First-principles data

InGa₂Ge₃ [P3̄m1, No. 164] | DFT (r2SCAN) | density 5.78 g/cm³ | energy above competing phases 25 meV/atom | cohesive energy 3.26 eV/atom | states at Fermi level 0.21 per eV per atom
La₂Th₂Pu [R3̄m, No. 166] | DFT (r2SCAN) | density 9.79 g/cm³ | energy above competing phases 27 meV/atom | cohesive energy 4.58 eV/atom | states at Fermi level 1.30 per eV per atom
Ta₄Pt₅Ge₅ [I4̄, No. 82] | DFT (r2SCAN) | density 12.69 g/cm³ | energy above competing phases -3 meV/atom | cohesive energy 6.19 eV/atom
YMnNiSi2 [P4/nmm] | DFT (r2SCAN) | density 5.43 g/cm³ | energy above competing phases -5 meV/atom | cohesive energy 5.02 eV/atom | states at Fermi level 0.39 per eV per atom
Ta₃C₂ [R3̄m, No. 166] | DFT (r2SCAN) | density 14.81 g/cm³ | energy above competing phases 3 meV/atom | cohesive energy 8.53 eV/atom | states at Fermi level 0.24 per eV per atom
LuAg₃Br₆ [P2/m, No. 10] | r²SCAN+rVV10 | density 5.90 g/cm³ | energy above competing phases 9 meV/atom | cohesive energy 3.38 eV/atom
Ta₂RhZn [P4/mmm, No. 123] | DFT (r2SCAN) | density 13.88 g/cm³ | energy above competing phases 64 meV/atom | cohesive energy 6.03 eV/atom | states at Fermi level 0.56 per eV per atom
LaBiPtO₅ [Cc, No. 9], nonmagnetic calculation | r²SCAN+rVV10 | density 9.14 g/cm³ | cohesive energy 5.23 eV/atom